Calculated properties

Formula, Case, Functional, Remark, Activation barrier from the adsorbed reactant [eV]
reaction Ru(C6H6)(chd)* → Ru(chd)* + C6H6* on Ru(10-15) precovered with 5.9 O per nm², "1.69 nm² cell, chd: 1,3-cyclohexadiene", r2SCAN+rVV10//rev-vdW-DF2, "the same calculation in rev-vdW-DF2 missed its lab check on clean surfaces' barriers; the layer rearranges into a higher form than its reference, and a lower one may exist; an adsorbate's ring lies on the surface, and has nearly left its metal; the search may have missed a lower arrangement of the layer", 0.35